We ran hybrid DFT (HSE06) on Te-site S in Ag2Al2Se3Te in C2 (1 out of 4) and found that its substitution energy is -0.73 eV. We ran hybrid DFT (HSE06) on a neutral Pd vacancy defect (next to 8 Pd, 2 W and 2 Zn) in WPd6Zn in P4/mmm (32-atom supercell, elemental reference states) (remark: doubtful: it includes the strain energy of another functional's geometry) and found that its formation energy E_f is 2.16 eV. When LiNb4O6 in Pmmm is calculated with r²SCAN+SOC, the DOS near EF (about ±0.4 eV) is 0.246 states/eV per atom. We ran DFT (r2SCAN) on Nb4Pt in C2/m and found that its shortest nearest-neighbor distance is 2.699 Å.